When the recoil ejection of F from the surface of aluminum (111) (clean starting surface, added fluorine coverage 21.8 nm⁻²) (outermost surface F, 2-fold coordinated to Al, one run after a 9.782 eV kick straight out along the normal, lateral cell area 0.83 nm², 0 K) is calculated with r²SCAN molecular dynamics (remark: the fragment may still share charge with the slab where its flight was stopped), the E⊥(F) at t = 5.53 fs is 8.47 eV, the E⊥(F) at t = 11.71 fs is 6.26 eV, the E⊥(F) at t = 17.67 fs is 4.68 eV, the E⊥(F) at t = 26.07 fs is 3.28 eV, the E⊥(F) at t = 36.06 fs is 2.33 eV and the E⊥(F) at t = 45.71 fs is 1.83 eV.

When the recoil ejection of F from the surface of initially bare W(110), then modified (added F: 14.2 per nm²) (kick along the outward normal to the F atom, which has 2 F-W bonds to the surface and is outermost, 0.85 nm² cell at 0 K, one trajectory after a recoil of 5.66 eV) is calculated with r²SCAN molecular dynamics, the E⊥(F) at t = 7.38 fs is 4.44 eV, the E⊥(F) at t = 16.2 fs is 2.82 eV, the E⊥(F) at t = 25.38 fs is 1.83 eV, the E⊥(F) at t = 39.2 fs is 1.20 eV and the E⊥(F) at t = 55.61 fs is 0.93 eV.

We ran r²SCAN molecular dynamics on the recoil ejection of F from the surface of rearranged form of amorphous SiO2 with free OH, then modified (added HF: 0.7 per nm²) (kick along the outward normal to the F atom, which has 1 F-Si bond to the surface and is outermost, 1.45 nm² cell at 0 K, one trajectory after a recoil of 8.694 eV) (remark: a learned potential made the glass) and found that its E⊥(F) at t = 5.97 fs is 6.79 eV, its E⊥(F) at t = 13.03 fs is 4.46 eV, its E⊥(F) at t = 21.64 fs is 2.84 eV, its E⊥(F) at t = 30.64 fs is 2.07 eV, its E⊥(F) at t = 42.64 fs is 1.63 eV and its E⊥(F) at t = 54.64 fs is 1.42 eV.